tetragonal Cr₂MnO₆(201) slab (P4₂/mnm) by r2SCAN → surface energy 1.1 J/m^2
monoclinic Ti₅O₈ (Cm) by r2SCAN → cell volume per atom 11 Å³ per atom
triclinic Ga₂Hg₄Te₆IBr (P1) by DD-r²SCANH with spin-orbit coupling → calculated bandgap energy 1.6 eV
cubic AlGe₂S₄ (Fd3̄m) by r²SCAN+rVV10 → cell volume per atom 20 Å³ per atom
rhombohedral Ni₂ZnSeO₆ (R3̄) by r²SCAN+U → rigidity modulus 60 GPa
tetragonal AgBaO₂ (P4/mmm) by r2SCAN → net spin moment 0.0 μB/atom
BiAlSe2 (R-3m), (01-15) surface by r2SCAN → electron work function 4.8 eV
CuGe2P3 (Imm2) by r²SCAN+rVV10 → net spin moment 0.0 μB/atom